Calculated properties

Calculations on the As interstitial (Asᵢ) in diamond cubic Si (Fd-3m, cubic) (charge 0, spin 1/2, about Cs symmetry, nucleus: Si with 4 Si at 2.32 to 2.36 Å, 4.72 Å from the atom with the most spin, mean of 2 alike) with HSE06 hybrid DFT (remark: the isotropic part lacks core polarization) yield an isotropic ²⁹Si hyperfine coupling a of -45.6 MHz and an axial ²⁹Si hyperfine coupling b (A∥ = a + 2b) of -4.37 MHz.